According to transition-state theory on r2SCAN+rVV10, one HCl molecule in amorphous silicon oxycarbide with 9% C and no H (modelled as Si42C10O64) (at one cell's bottleneck, in a ring of 7 Si and 7 O atoms, centred 2.33 Å from the nearest atom of the undisturbed glass, closest contact H to O 2.19 Å) (remark: not checked against measurements; the glass is a bond-switching model; may hold only below about 10^4 Pa; for the intact gas, which may also react with the glass; uncertain by an order of magnitude or more; a real film may be far more permeable) has a base-10 logarithm of the gas permeability of that cell in mol/(m·s·Pa) at 25 °C in the dilute limit of -34.8. At the CCSD(T)//ωB97X-D3(BJ) level, the Cl⁺ + Sr + 2e⁻ channel in the electron ionization of gas-phase SrCl (remark: not checked against measurements) shows a thermochemical threshold at 0 K of 17.06 eV.